DFT results

1. VS2/monolayer HfSe2: r2SCAN+rVV10 work of separation without relaxation 0.274 J/m^2, out-of-plane spacing between the 2D layer and the electrode 3.318 Å, work function Φ of the contact 5.685 eV, sheet-induced vacuum level shift -0.150 eV
2. orthorhombic Gd3NbO7(100) on B3 AlSb(110): r2SCAN+rVV10 work of separation (WoS) 1.59 J/m^2, minimum interfacial distance 1.75 Å, interface dipole potential step ΔV -3.00 eV
3. WTe2/SnS vdW heterojunction: HSE06 with r2SCAN's spin-orbit shift calculated bandgap of SnS 2.126 eV, calculated bandgap of WTe2 1.139 eV
4. MgCu2-type ScNi2(100)/tetragonal BaS3(001) interface: r2SCAN+rVV10 with HSE06 band edges (remark: this method failed a lab check: a barrier's change between two metals on one substrate) n-type Schottky barrier height 0.36 eV, p-type Schottky barrier height 2.09 eV
5. Rh(001) on a C(111) (diamond type) substrate: r2SCAN+rVV10 (remark: this method failed its lab check) interfacial cleavage energy 2.77 J/m^2, W_adh (upper limit 2 × metal surface energy) 2.77 J/m^2, contact angle θ 96 ° [expt.: Rh on C (graphite): work of adhesion 3.185 J/m² (2273 K, liquid metal, carbon-free melt, non-equilibrium contact)]
6. Pt(001) on an ilmenite-structured MgTiO3(10−14) substrate: r2SCAN+rVV10 with HSE06 band edges n-type Schottky barrier height 1.88 eV
7. Fm-3m TaN(100) on P63/mcm Y5Si3(10-10): r2SCAN+rVV10 work of separation (WoS) 2.25 J/m^2, minimum interfacial distance 2.41 Å, Φ(TaN) − Φ(Y5Si3) 0.51 eV
8. P-4m2 AlGaAs2(001) [zincblende (100)] on Pnma BiCuS2(001): r2SCAN+rVV10 with HSE06 band edges barrier height for holes going from AlGaAs2 to BiCuS2 1.06 eV, barrier height for electrons going from BiCuS2 to AlGaAs2 1.61 eV
9. tetragonal SrO2(001) on hexagonal GaN(10-10): r2SCAN+rVV10 work of separation (WoS) 0.73 J/m^2, minimum interfacial distance 2.16 Å, interface dipole potential step ΔV -1.26 eV
10. tetragonal VNi3(001) on orthorhombic Gd3GaO6(110): r2SCAN+rVV10 minimum interfacial distance 1.74 Å, interface dipole potential step ΔV 1.86 eV
11. tetragonal CdZnTe2(100) [zincblende (110)] grown on tetragonal KAgO(101): r2SCAN+rVV10 with HSE06 band edges barrier height for holes going from CdZnTe2 to KAgO -0.12 eV, barrier height for electrons going from KAgO to CdZnTe2 -1.55 eV
12. cubic Xe(100) on cubic ScN(100): r2SCAN+rVV10 work of separation (WoS) 0.20 J/m^2, minimum interfacial distance 3.43 Å, interface dipole potential step ΔV -0.51 eV
13. P6/mmm VB2(10-11) on R-3c Cr2O3(10-11): r2SCAN+rVV10 (remark: this method failed a lab check: work of separation) work of separation (WoS) 2.25 J/m^2
14. Cr(110) on a wurtzite-structured GaN(10−10) substrate: r2SCAN+rVV10 vertical distance across the interface 1.95 Å
15. tetragonal TiAlN2(001) [rock salt (100)] on cubic HfN(100): r2SCAN+rVV10 work of separation (WoS) 1.63 J/m^2, minimum interfacial distance 2.16 Å, Φ(TiAlN2) − Φ(HfN) -0.57 eV
16. tetragonal CuGaTe2(110) grown on cubic ZnTe(110): r2SCAN+rVV10 with HSE06 band edges barrier height for holes going from CuGaTe2 to ZnTe 0.42 eV